Simulation summary

Q: What does r2SCAN give for HfRuAl3 (space group #221)?
A: The mean Bader charge (Hf) is 1.26 e, the mean Bader charge (Ru) is -4.29 e and the mean Bader charge (Al) is 1.01 e.

Q: What does r2SCAN+U give for Y2V2O7 (space group #227)?
A: The mean Bader charge (Y) is 2.26 e, the mean Bader charge (V) is 2.26 e and the mean Bader charge (O) is -1.29 e.